Simulation summary

underdense amorphous InGaZnO₄ of density 5.24 g/cm³, Ga atom (bonded to 5 O; 2.70 Å from the defect) at interstitial H (charge -1; as H on metal; nearest metals Zn at 1.6 Å, Zn at 1.7 Å, Ga at 2.7 Å, Zn at 3.1 Å and In at 3.1 Å) | r2SCAN meta-GGA (remark: not checked against measurements; a learned potential made the glass; usually not the lowest form at this charge; without the cell's charged background, about 0.2 eV higher per unit of positive charge; with the core hole its sign may differ) | initial-state Ga 1s core-level binding energy shift relative to the Ga average in the defect-free film 0.00 eV | initial-state Ga 1s core-level shift (CLS) from the same atom's binding energy in the pristine structure 0.09 eV